Computed values

formula & symmetry & case & theory & remark & result \\
\hline
Ta$_4$ZnGaC$_2$ & #187 & germanium-on-gallium substitution (GeGa), 1 in 4 & r2SCAN & - & unit-cell edge length a 3.119 angstrom; c lattice constant 13.49 angstrom; ⟨d⟩ from the doped site to its 12 NNs 2.950 angstrom; atomic volume change ΔΩ/Ω$_0$ -0.020 % \\
CdMgZnO3 & Cmc21 & - & MACE-MPA-0 (machine-learned potential) & - & K$_0$ 103 GPa \\
Mn2Ag2AsS6 & C2/m & (110) surface, 15.2 Å film & PBEsol & not the ground state & mean density of states in a window of roughly ±0.2 eV centred on E$_F$ 0.415 states/eV per atom; spin polarization P close to the Fermi level -10.45 %; maximum local spin moment 3.107 μ_B \\
CuMnBiSe$_3$ & #11 & (010)-oriented surface, 7.8 Å film & r2SCAN & not the ground state & maximum local spin moment 4.415 μ_B \\
NdP2Rh2(1 0 0) & P4/nmm, #129 & 4.1-Å-thick slab & PBEsol & - & average nearest-neighbor distance ⟨d$_{NN}$⟩ 2.438 angstrom; extent of the slab's atomic coordinates along the surface normal 2.335 angstrom; shortest interatomic distance 2.288 angstrom \\
MgRuO$_4$ & #13 & (001)-oriented surface, 5.0 Å film & HSE06 & doubtful: it includes the strain energy of another functional's geometry & surface formation energy 0.49 J/m² \\
Ag$_9$GaSn$_{17}$ & #107 & - & HSE06 & - & mean density of states in a window of roughly ±0.4 eV centred on E$_F$ 0.339 states/eV per atom \\
La$_2$PtPd & #166 & - & HSE06 & - & calculated energy gap 0.00 eV \\
β-Nb$_2$C & - & boron-on-carbon substitution (BC) (site 1 of 2), 16.7% B & PBEsol & - & mean density of states in a window of roughly ±0.4 eV centred on E$_F$ 0.552 states/eV per atom \\
TiIr$_2$Ga & #139 & neutral boron interstitial (B$_{i}$), 32-atom cell & r2SCAN & - & largest displacement magnitude among host-lattice atoms 0.412 angstrom \\
CeIrAlH$_2$ & #194 & neutral vacant hydrogen site (VH), 30-atom cell & PBEsol & - & mean density of states in a window of roughly ±0.4 eV centred on E$_F$ 1.587 states/eV per atom; spin polarization P close to the Fermi level 27.52 %; maximum local spin moment 0.336 μ_B \\
FeCo$_7$Ni$_2$ & #2 & - & PBEsol & - & mean density of states in a window of roughly ±0.4 eV centred on E$_F$ 1.104 states/eV per atom; spin polarization P close to the Fermi level -55.17 %; maximum local spin moment 2.564 μ_B \\
CaCuAl & #139 & (100)-oriented surface, 4.3 Å film & r2SCAN & - & mean density of states in a window of roughly ±0.2 eV centred on E$_F$ 0.656 states/eV per atom \\
Mg$_3$Ni$_2$PdGa$_3$ & #174 & - & WC & doubtful: it includes the strain energy of another functional's geometry & formation energy per atom -0.40 eV per atom \\
CaBi & #123 & - & PBEsol & - & mean density of states in a window of roughly ±0.2 eV centred on E$_F$ 0.405 states/eV per atom; average Fermi velocity 10.01 10⁵ m/s \\
NbRuP & Pnma & (010) surface, 3.7 Å film & HSE06 & - & work function φ 4.49 eV \\
inverse perovskite Ti$_3$InN & - & - & PBEsol+DMFT & - & maximum PM-phase persistent d-shell moment 0.255 μ_B; maximum short-time (τ = 0) d-shell moment 1.616 μ_B \\
Ag2HgGeTe4 & I-4 & Cd substituting for Ag (site 1 of 2), 1 in 8 & r2SCAN+rVV10 & - & substitution energy -0.28 eV \\
Fe3Al4 & C2/m & - & PBEsol & - & unit-cell edge length a 9.997 angstrom; unit-cell parameter b 7.430 angstrom; c lattice constant 7.667 angstrom; conventional unit-cell parameter β 106.3 deg \\
ordered Hf$_{0.5}$Zr$_{1.5}$N & #38 & (010)-oriented surface, 11.4 Å film & HSE06 & - & calculated energy gap 0.00 eV \\
BaCuBiAs & #129 & (100)-oriented surface, 4.4 Å film & HSE06 & - & calculated energy gap 0.00 eV \\
CaAgCu$_4$ & #216 & sodium-on-calcium substitution (NaCa), 1 in 4 & r2SCAN+SOC & - & mean density of states in a window of roughly ±0.4 eV centred on E$_F$ 0.334 states/eV per atom \\
In3Se4 & - & neutral In vacancy (6-fold site) in a sheet, 28-atom cell & rev-vdW-DF2 & doubtful & work function φ 5.84 eV \\
HfSSe & #1 & antimony-on-selenium substitution (SbSe) (site 1 of 5), 1 in 10 & r2SCAN+D3(BJ) & - & unit-cell edge length a 3.671 angstrom; unit-cell parameter b 7.110 angstrom; c lattice constant 14.26 angstrom; ⟨d⟩ from the doped site to its 3 NNs 2.908 angstrom; atomic volume change ΔΩ/Ω$_0$ 0.371 % \\